Calculated properties

magnesium titanium oxide (Mg6TiO8) (Fm-3m), thulium on the magnesium site / r2SCAN with HSE06 band edges / luminescence band width at 300 K for capture of a hole by the defect with charge 0: 0.58 eV
barium zinc tin sulfide (BaZnSnS4) (Fdd2), tin antisite on the zinc site, site 16b at 0.11 0.12 0.75 / r2SCAN+rVV10 with HSE06 band edges (remark: further charges may be stable) / photoluminescence linewidth at 300 K for recombination of a conduction-band electron with the defect in charge state +1: 0.50 eV
lead tetraborate (PbB4O7) (Pmn21), chlorine on the oxygen site, site 2a at 0 0.76 0.39 / r2SCAN with HSE06 band edges (remark: further charges may be stable) / luminescence band width at 300 K for capture of a hole by the defect with charge 0: 0.70 eV
ternary skutterudite Ge3Ir2S3 (R-3), F on S's site, site 18f at 0.03 0.19 0.83 / r2SCAN with HSE06 band edges (remark: further charges may be stable) / luminescence band width at 300 K for capture of a hole by the defect with charge -1: 0.35 eV
FeSbS (P21/c), iron vacancy / r2SCAN with HSE06 band edges (remark: further charges may be stable) / luminescence band width at 300 K for capture of a hole by the defect with charge 0: 0.18 eV
Li5ReO6 (C2/m), Mg on Li's site, site 4g at 0 0.32 0 / r2SCAN with HSE06 band edges (remark: further charges may be stable; Its formation energy is below zero at every Fermi level, so either the crystal takes up this defect in bulk, or a competing phase that would limit it isn't listed) / luminescence band width at 300 K for capture of a hole by the defect with charge 0: 0.66 eV
BaGa(BO3)F2 (P63/m), beryllium on the boron site / r2SCAN with HSE06 band edges / photoluminescence linewidth at 300 K for recombination of a conduction-band electron with the defect in charge state 0: 0.81 eV
zinc blende cadmium sulfide, chromium in an interstitial position / r2SCAN with HSE06 band edges (remark: further charges may be stable) / photoluminescence linewidth at 300 K for recombination of a conduction-band electron with the defect in charge state +2: 0.37 eV
3R-copper scandium oxide, hydrogen in an interstitial position / r2SCAN with HSE06 band edges / luminescence band width at 300 K for capture of a hole by the defect with charge -1: 0.44 eV
ceria (CeO2), carbon on the oxygen site / HSE06 hybrid DFT (remark: further charges may be stable) / luminescence band width at 300 K for capture of a hole by the defect with charge -1: 0.50 eV
LiTiF5 (C2/c), Ta on Ti's site / r2SCAN with HSE06 band edges (remark: further charges may be stable) / luminescence band width at 300 K for capture of a hole by the defect with charge 0: 0.82 eV
zirconia (ZrO2) (P42/nmc), vanadium on the zirconium site / HSE06 hybrid DFT / photoluminescence linewidth at 300 K for recombination of a conduction-band electron with the defect in charge state 0: 0.79 eV